Computed values

formula & space group & system & theory & remark & ΔE$_{sub}$ [eV] \\
\hline
Zn$_{6}$TiMg & P4/mmm & calcium substitutional on magnesium, 1 out of 4 & PBEsol & - & 0.24 \\
1T-titanium diselenide & - & molybdenum substitutional on titanium, 1 out of 9 & vdW-DF-C09 & doubtful: it includes the strain energy of another functional's geometry & 2.61 \\
ReAgF6 & R-3 & Tc substituting for Re, 1 in 4 & PBEsol & doubtful: two programs disagree under PBEsol & -0.10 \\
CdZn5S4Te2 & P3m1 & Bi substituting for Te (site 1 of 2), 1 in 8 & r2SCAN+rVV10 & - & 1.82 \\
W2SeTe3 & P-3m1 & As substituting for Se, 1 in 8 & r2SCAN+rVV10 & doubtful & 1.39 \\
Ag$_{5}$MgCa$_{4}$ & P4/mmm & cadmium substitutional on magnesium, 1 out of 4 & MACE-MPA-0 (machine-learned potential) & - & 0.19 \\
Pb4Sn3S5Se2 & Cm & Ge substituting for Sn (site 1 of 3), 1 in 9 & PBEsol & - & 0.52 \\
NiCaAsN & P4/nmm & titanium substitutional on calcium, 1 out of 8 & PET-OMAD-S (machine-learned potential) & - & 0.51 \\
MoTi$_{2}$Ge$_{6}$ & C222 & tantalum substitutional on titanium, 1 out of 8 & PBEsol & - & 0.66 \\
Pd3Ge4 & R-3m & Cd substituting for Pd (next to 7 Ge and 1 Pd), 1 in 12 & r2SCAN & - & 1.70 \\
PdSc$_{3}$O & Cmcm & nitrogen substitutional on oxygen, 1 out of 6 & r2SCAN+rVV10 & - & 2.30 \\
Ga$_{4}$P$_{2}$AsSb & P222$_{1}$ & tellurium substitutional on arsenic, 1 out of 4 & LDA & doubtful: it includes the strain energy of another functional's geometry & 0.87 \\